First-principles data

Within DFT-r2SCAN, Zr2Ni6Zn (space group P-3m1) is found to have a permittivity at 633 nm (ε1) of -4.6 and a permittivity at 633 nm (ε2) of 26. Within DFT-r2SCAN, Pd7Ga (space group Fm-3m) is found to have a permittivity at 633 nm (ε1) of -14 and a permittivity at 633 nm (ε2) of 17. Within DFT-r2SCAN, CaAu4Zn2Sn (space group R-3m) is found to have a permittivity at 633 nm (ε1) of -15 and a permittivity at 633 nm (ε2) of 22. Ho2Mo3Si4 (space group P2_1/c) was studied in DFT-r2SCAN, where its permittivity at 633 nm (ε1) equals 6.9 and its permittivity at 633 nm (ε2) equals 19. LaRuAsO (space group P4/nmm) was studied in DFT-r2SCAN, where its permittivity at 633 nm (ε1) equals 13 and its permittivity at 633 nm (ε2) equals 22. Sr3Zn2In2 (space group C2/m) was studied in DFT-r2SCAN, where its permittivity at 633 nm (ε1) equals -8.9 and its permittivity at 633 nm (ε2) equals 11. La2Ag5Zn5 (space group Pmmm) was studied in DFT-r2SCAN, where its permittivity at 633 nm (ε1) equals -11 and its permittivity at 633 nm (ε2) equals 16. Within DFT-r2SCAN, Cu4Zn3Al (space group I4/mmm) is found to have a permittivity at 633 nm (ε1) of -4.8 and a permittivity at 633 nm (ε2) of 3.4.